First-principles data

With RPBE on rescaled r2SCAN geometries, we obtain for a freestanding (112) thin film (t = 0.61 nm) of diplatinum silicide (I4/mmm) (at 300 K, for charge transport in the [11-1] direction in a slab of 3 atomic planes) (remark: not checked against measurements) a ballistic Landauer conductance per width of 5.54 G₀/nm, a Sharvin conductance per unit area of 0.695 ×10¹⁵ S/m², a ballistic conductance per unit area relative to bulk of 0.886 and a (σ/τ)/(σ/τ)_bulk at equal constant τ of 0.827.